Calculated properties

We ran r2SCAN on the neutral point defect C_N in Nb3CN2 (space group Immm) (simulation box of 30 atoms) and found that its average outward breathing displacement of the defect's nearest neighbours is -0.077 angstrom and its largest displacement of a host atom is 0.106 angstrom.
When the neutral point defect V_Te (site 3 of 4) in Ga4InTe7 (space group Pmn2_1) (simulation box of 24 atoms) is calculated with r2SCAN, the average outward breathing displacement of the defect's nearest neighbours is -0.433 angstrom and the largest displacement of a host atom is 1.110 angstrom.
We ran r2SCAN on a neutral Cu vacancy in ZrRhCuSi2 (space group I-4m2) (25-atom cell) and found that its average outward breathing displacement of the defect's nearest neighbours is -0.079 angstrom and its largest displacement of a host atom is 0.213 angstrom.
When the neutral point defect Al_Ag (next to 6 Ag, 1 Al and 7 Mg) in AlAg6Mg5 (space group C2/m) (simulation box of 24 atoms) is calculated with r2SCAN (remark: doubtful: the result may have an error that comes from the set-up or the analysis), the average outward breathing displacement of the defect's nearest neighbours is 0.006 angstrom.
We ran r2SCAN on the neutral point defect V_Tl in Tl2ThF6 (space group P-62m) (simulation box of 27 atoms) and found that its average outward breathing displacement of the defect's nearest neighbours is 0.155 angstrom and its largest displacement of a host atom is 0.401 angstrom.
We ran PBEsol on the neutral point defect V_Pd (site 1 of 2) in Pd3Fe (space group I4/mmm) (simulation box of 32 atoms) and found that its average outward breathing displacement of the defect's nearest neighbours is -0.045 angstrom and its largest displacement of a host atom is 0.067 angstrom.
We ran r2SCAN on a neutral Si-on-Ge antisite (next to 3 Ge and 1 Si) in SiGe (space group Imm2) (32-atom cell) and found that its average outward breathing displacement of the defect's nearest neighbours is -0.035 angstrom and its largest displacement of a host atom is 0.036 angstrom.
When the neutral point defect V_B in Rh2CaB2 (space group Fddd) (simulation box of 30 atoms) is calculated with r2SCAN, the average outward breathing displacement of the defect's nearest neighbours is -0.021 angstrom and the largest displacement of a host atom is 0.091 angstrom.